Calculated properties

The band of the scissor of CH2 bonded to C and N (mixed with the antisymmetric deformation of CH3 bonded to C; 2 modes per cell) at the reacting site after the step O-SiMe3* + SiH2(NEt2)2 → O-SiH2(NEt2)* + SiMe3(NEt2) (earlier: SiMe3(NMe2) binds at O-H and loses NMe2 as HNMe2) on OH-terminated α-cristobalite SiO2(101) with 4.9 single Si-OH groups per nm² (1.6 nm² supercell) was studied in r2SCAN+rVV10 (remark: the product may have lower forms), where its contrib. of named motion to band equals 51 %.
Within rev-vdW-DF2//r2SCAN+rVV10, the removal of one surface atom as CCl2(g) on diamond(100)-(2×1), with one H on each dimer atom, after replacing 4.0 H per nm² by Cl (surface unit cell of 1.01 nm²) (remark: not checked against measurements; an upper bound) is found to have a minimum removal energy over the sites sampled, any ligands coming from the surface of 9.31 eV.
Within DFT-HSE06, a molybdenum–phosphorus defect pair (MoW–PSe) in 2H-tungsten diselenide (2H polytype, at the measured lattice, charge -1, Cs symmetry, local vibrational mode: the 2nd highest of 4) is found to have a wave number within the harmonic approximation of 348 cm^-1.
The band of the torsion of OH bonded to Hf (mixed with the motion of the slab's own bonds; one mode per cell) at the reacting site before the step O-H* + RuCp2 → O-Ru(C5H5)* + CpH on HfO2(-111) (monoclinic, hydroxylated, terminal OH 2.3/nm², bridging OH 2.3/nm²) (1.3 nm² supercell) was studied in DFT-PBEsol (remark: not checked against measurements; less sure, as it couples to atoms that were held), where its out-of-plane IR intensity per cell equals 24 km/mol.
gaseous PhCN (name: benzonitrile) was studied in binary-encounter-Bethe (BEB) theory on G0W0 levels//ωB97X-D3(BJ) (remark: this method missed its lab check), where its maximum total electron-impact ionization cross section equals 16.2 Å².
Within r2SCAN+rVV10, acetylacetone (enol) adsorbed on GaN(0001), with three F for every four top Ga atoms (non-dissociative adsorption, θ = 0.95 nm⁻²) (remark: the slab has an unscreened polarization field; a bond of the surface opens) is found to have a surface preparation energy (distortion to the adsorption geometry) of 2.20 eV, a molecular deformation energy on adsorption of 1.18 eV, an interaction energy of adsorbate and substrate frozen in their adsorbed geometries of -6.27 eV and an adsorption energy contribution from nonlocal vdW correlation of -0.47 eV.
a single N atom inserted into amorphous W64B20N16 (single-cell result, most stable binding site, local environment W 2.04, 2.08, 2.08, 2.26, 2.32 Å, without zero-point energy) was studied in RPBE on rescaled r2SCAN geometries (remark: not checked against measurements; a site's energy may be too low, if the glass itself settled; a most stable site has a host atom moved to another place, and a lower one may have been missed; a learned potential made the glass), where its solution energy per atom at the most stable site relative to N2 gas equals -1.05 eV.
Within r2SCAN+rVV10//rev-vdW-DF2, an adlayer of CuCp on Al/Cu-terminated θ-CuAl2(101) (1.41 nm² cell) (remark: not checked against measurements; at best metastable in rev-vdW-DF2; lies above a mixture of thinner and denser layers in rev-vdW-DF2) is found to have a ΔEf per adsorbate at 2.1 nm^-2 vs. Cu(s), CH4(g), H2(g), mean of 5.95 eV.